DFT results

Task: estimate the CCSD(T)//ωB97X-D3(BJ) result for the gas-phase reaction e + C₂F₃ → C₂F₂ + F⁺ + 2e (parent molecule: trifluorovinyl radical) (remark: not checked against measurements).
Answer: thermodynamic energy threshold E_thr at 0 K 20.44 eV

Q: What does DD-r²SCAN give for titanium in an interstitial position (Tiᵢ) in beta-silicon nitride (net spin moment: 3 μB for charge +1, 2 μB for charge 0) (remark: one charge is never the lowest (negative U); such values missed their lab check)?
A: The ΔE_rel at q = +1, initial geometry q = 0 is 0.93 eV, the dimensionless Huang–Rhys coupling constant S for the defect relaxing in charge state +1 from its charge 0 geometry is 15, the effective mode energy in charge state +1, one-dimensional +1/0 configuration coordinate is 52 meV, the ΔE_rel at q = 0, initial geometry q = +1 is 0.58 eV, the dimensionless Huang–Rhys coupling constant S for the defect relaxing in charge state 0 from its charge +1 geometry is 11 and the effective mode energy in charge state 0, one-dimensional +1/0 configuration coordinate is 40 meV.